Simulation summary

1. iron boride (Fe3B) [I-42m, #121], +3% biaxial strain parallel to (001): HISS mean density of states in a window of roughly ±0.4 eV centred on EF 0.244 states/eV per atom, spin polarization near EF -25.37 %, maximum site-projected spin moment 3.050 Bohr magnetons
2. Zn4Cd2Mg6Te3Se9 [Pm, #6]: PBEsol volume per atom 26.8 Å³/atom
3. copper hafnium telluride (Cu2HfTe3) [Imm2, #44]: r2SCAN hole effective mass (harmonic mean over directions) 0.453 m_e
4. C2Cl3N [P2_1/c, #14], at a pressure of 1.5 GPa: r²SCAN+rVV10+SOC hole effective mass (harmonic mean over directions) 2.677 m_e
5. yttrium lutetium carbide (Y3LuC3) [Cc, #9]: r2SCAN heat of formation -0.48 eV/atom
6. MnCs2Cl5Br [I4mm, #107], parallel spin configuration: PBEsol theoretical electronic band gap 1.10 eV
7. C7H4BrNS [P2_1, #4], at a pressure of 4.5 GPa: TASK theoretical electronic band gap 2.64 eV
8. Au-Cu-Al compound AuCu2Al [F-43m, #216]: HSE06 theoretical electronic band gap 0.00 eV